r²SCAN ΔSCF run on amorphous InGaZnO4, O atom (neighbours Zn at 2.00 Å (which has 4 O), In at 2.10 Å (5 O), Ga at 2.16 Å (5 O), In at 2.19 Å (5 O); 2.13 Å from the defect) at an O vacancy holding one H (charge +1; as H on metal; the missing O was bonded to 1 In, 2 Ga and 1 Zn; nearest metals Ga at 1.8 Å, Zn at 2.1 Å, In at 2.3 Å, Ga at 2.3 Å and Ga at 3.4 Å) (remark: not checked against measurements; a learned potential made the glass; without the cell's charged background, about 0.2 eV higher per unit of positive charge) finished: XPS chemical shift ΔEb of the O 1s level relative to its mean in the defect-free film = 0.54 eV